First-principles data

* Sc4SnGeO4 (space group Cmmm, No. 65): PBEsol (remark: doubtful: the cell and its end members may not have kept one structure) ΔH_mix relative to Sc2SnO2 (I4/mmm) and Sc2GeO2 (I4/mmm) 2.070 meV per atom